DFT results

hybrid DFT (HSE06) gives a W-for-Hf substitution adjacent to a S-for-O substitution in baddeleyite-type HfO2 (charge -1, spin 3/2, on the O site with 3 Hf at a mean 2.08 Å, about C1 symmetry, nucleus: O with 3 Hf at 2.04 to 2.11 Å, 3.0 Å from the atom with the most spin) a local p-channel spin population (PAW-sphere projection) of 0.016 electrons.
hybrid DFT (HSE06) gives Ca on Ga's site next to F on N's site in wurtzite GaN (P63mc) (charge 0, spin 1/2, about C1 symmetry, nucleus: N with 4 Ga at 1.93 to 1.96 Å, 1.96 Å from the atom with the most spin, the higher in isotropic coupling's size of 2 such) (remark: this charge is never the stable one) a local p-channel spin population (PAW-sphere projection) of 0.056 electrons.
hybrid DFT (HSE06) predicts that a Ti-for-Hf substitution adjacent to a P-for-Si substitution in zircon-type HfSiO4 (charge -1, spin 1, about Cs symmetry, nucleus: O with 1 Si at 1.60 Å, 1 Hf at 2.16 Å and 1 Ti at 2.19 Å, 2.19 Å from the atom with the most spin, mean of 2 alike) has a local p-channel spin population (PAW-sphere projection) of -0.001 electrons.
hybrid DFT (HSE06) gives a Co-for-La substitution in hexagonal La2O3 (P-3m1, trigonal) (charge +2, spin 3, about Cs symmetry, nucleus: O with 1 Co at 1.79 Å and 3 La at 2.61 to 2.77 Å, 1.79 Å from the atom with the most spin) (remark: a lower, rearranged state exists) a local p-channel spin population (PAW-sphere projection) of 0.379 electrons.
hybrid DFT (HSE06) predicts that a Zn-for-B substitution in cubic BN (charge 0, spin 1/2, about C3v symmetry, nucleus: N with 3 B at 1.50 to 1.53 Å and 1 Zn at 1.81 Å, 2.96 Å from the atom with the most spin, mean of 3 alike) has a local p-channel spin population (PAW-sphere projection) of 0.038 electrons.
hybrid DFT (HSE06) predicts that the O vacancy adjacent to a Si-for-Y substitution in cubic Y2O3 (charge +2, spin 1/2, on the Y site with 6 O at a mean 2.28 Å, about C1 symmetry, nucleus: O with 1 Si at 1.68 Å and 3 Y at 2.46 to 2.76 Å, 2.46 Å from the atom with the most spin) has a local p-channel spin population (PAW-sphere projection) of 0.009 electrons.
hybrid DFT (HSE06) predicts that the N vacancy adjacent to a Zr-for-Al substitution in wurtzite AlN (P63mc, hexagonal) (charge -1, spin 1/2, about Cs symmetry, nucleus: N with 4 Al at 1.88 to 1.92 Å, 4.12 Å from the atom with the most spin, mean of 2 alike) has a local p-channel spin population (PAW-sphere projection) of 0.006 electrons.
hybrid DFT (HSE06) gives a Zn-for-Al substitution adjacent to a Ge-for-Al substitution in α-Al2O3 (charge +1, spin 1/2, about C1 symmetry, nucleus: O with 3 Al at 1.86 to 1.96 Å and 1 Zn at 2.08 Å, with the most spin) a local p-channel spin population (PAW-sphere projection) of 0.184 electrons.
hybrid DFT (HSE06) predicts that a Hf-for-Si substitution adjacent to a F-for-O substitution in low quartz (SiO2) (charge 0, spin 1/2, about C1 symmetry, nucleus: O with 2 Si at 1.61 to 1.62 Å, 1.61 Å from the atom with the most spin) (remark: this charge is never the stable one) has a local p-channel spin population (PAW-sphere projection) of 0.021 electrons.
hybrid DFT (HSE06) predicts that Fe on Ga's site next to Zn on Ga's site in β-Ga2O3 (C2/m) (charge +1, spin 3/2, on the Ga site with 4 O at a mean 1.84 Å and the Ga site with 6 O at a mean 2.00 Å, about C1 symmetry, nucleus: O with 1 Fe at 1.72 Å, 1 Zn at 2.07 Å and 1 Ga at 2.10 Å, 1.72 Å from the atom with the most spin) (remark: the ground state is unsure) has a local p-channel spin population (PAW-sphere projection) of 0.186 electrons.
hybrid DFT (HSE06) predicts that the O vacancy adjacent to a Mg-for-Hf substitution in ordered Hf0.5Zr0.5O2 (Pc, monoclinic) (polar orthorhombic phase, Hf and Zr in alternate (001) planes, charge +1, spin 1/2, on the O site with 2 Hf and 1 Zr at a mean 2.11 Å, about C1 symmetry, nucleus: O with 2 Zr at 2.03 to 2.29 Å and 1 Hf at 2.11 Å, 2.55 Å from the atom with the most spin) (remark: this charge is never the stable one) has a local p-channel spin population (PAW-sphere projection) of 0.084 electrons.
hybrid DFT (HSE06) predicts that a Na-for-Zn substitution adjacent to an Ag-for-Zn substitution in wurtzite ZnO (charge 0, spin 1, about Cs symmetry, nucleus: O with 2 Zn at 1.95 Å, 1 Ag at 2.06 Å and 1 Na at 2.24 Å, 2.06 Å from the atom with the most spin) has a local p-channel spin population (PAW-sphere projection) of 0.371 electrons.
hybrid DFT (HSE06) gives a Co-for-Ti substitution in anatase TiO2 (I41/amd, tetragonal) (charge +2, spin 3/2, about C1 symmetry, nucleus: O with 1 Co at 1.85 Å and 2 Ti at 1.97 Å, 1.85 Å from the atom with the most spin) (remark: a lower, rearranged state exists) a local p-channel spin population (PAW-sphere projection) of 0.016 electrons.
hybrid DFT (HSE06) predicts that a Sr-for-Zr substitution adjacent to a N-for-O substitution in baddeleyite (ZrO2) (charge +2, spin 1/2, on the O site with 3 Zr at a mean 2.09 Å, about C1 symmetry, nucleus: O with 4 Zr at 2.13 to 2.28 Å, 2.55 Å from the atom with the most spin) has a local p-channel spin population (PAW-sphere projection) of 0.014 electrons.
hybrid DFT (HSE06) predicts that a Fe-for-Mg substitution in periclase (MgO) (charge +2, spin 2, about D4h symmetry, nucleus: O with 1 Fe at 1.90 Å and 5 Mg at 2.14 to 2.39 Å, 1.9 Å from the atom with the most spin, mean of 4 alike) has a local p-channel spin population (PAW-sphere projection) of 0.006 electrons.
hybrid DFT (HSE06) predicts that an Au-for-Ge substitution in rutile GeO2 (P42/mnm, tetragonal) (charge -1, spin 1, about D2h symmetry, nucleus: O with 2 Ge at 1.82 to 1.84 Å and 1 Au at 2.08 Å, 2.08 Å from the atom with the most spin, mean of 4 alike) has a local p-channel spin population (PAW-sphere projection) of 0.129 electrons.
hybrid DFT (HSE06) gives a Cr-for-Ti substitution in tetragonal SrTiO3 (I4/mcm, tetragonal) (charge 0, spin 1, about C1 symmetry, nucleus: O with 1 Ti at 1.90 Å, 1 Cr at 1.99 Å and 3 Sr at 2.68 to 2.77 Å, 1.99 Å from the atom with the most spin) (remark: some of the distortion may be the host's own) a local p-channel spin population (PAW-sphere projection) of -0.008 electrons.
hybrid DFT (HSE06) gives a N-for-O substitution adjacent to an Al-for-In substitution in c-In2O3 (charge 0, spin 1/2, on the In site with 6 O at a mean 2.18 Å, about C1 symmetry, nucleus: O with 4 In at 2.16 to 2.21 Å, 2.86 Å from the atom with the most spin) a local p-channel spin population (PAW-sphere projection) of 0.028 electrons.
hybrid DFT (HSE06) predicts that an O-for-P substitution adjacent to an O-for-P substitution in ZB InP (charge +1, spin 1/2, about Cs symmetry, nucleus: O with 3 In at 2.21 Å, part of the defect, 3.05 Å from the atom with the most spin) (remark: this charge is never the stable one) has a local p-channel spin population (PAW-sphere projection) of 0.027 electrons.